First-principles data

Q: What does r2SCAN molecular dynamics give for the recoil ejection of HfF from the surface of initially bare amorphous HfO2, then modified (O replaced by 2 F: 2.5 per nm²) (kick along the outward normal to the group HfF as a whole, which has 2 Hf-O and 2 Hf-F bonds to the surface and whose Hf lies 1.83 Å below the highest atom, 1.19 nm² cell at 0 K, one trajectory after a recoil of 17.18 eV, the departing fragment being the kicked atoms with any ligands that hung on them, less any that have broken away) (remark: a learned potential made the glass)?
A: The spin moment integrated in the departing fragment's atomic spheres at 14.13 fs is 0.00 μ_B, the spin moment integrated in the departing fragment's atomic spheres at 28.4 fs is 0.00 μ_B, the spin moment integrated in the departing fragment's atomic spheres at 44.56 fs is 0.00 μ_B, the spin moment integrated in the departing fragment's atomic spheres at 66.74 fs is 0.00 μ_B, the spin moment integrated in the departing fragment's atomic spheres at 92.2 fs is 0.00 μ_B and the spin moment integrated in the departing fragment's atomic spheres at 120.94 fs is 0.00 μ_B.